According to HSE06 hybrid DFT, a neutral La-on-Tl antisite (site 1 of 2) in LaScTl2Se4 (P2/m) (32-atom cell) (remark: doubtful: the moment doesn't fit the electron count, so bands are partly filled on this k-mesh) has a theoretical max. energy gap near E_F of 1.294 eV, a theoretical ε(lowest unoccupied) − ε(highest occupied) of 0.000 eV, a total spin moment m_s of the cell of 1 μB and a highest spin magnetic moment among all atomic sites of 0.339 μB.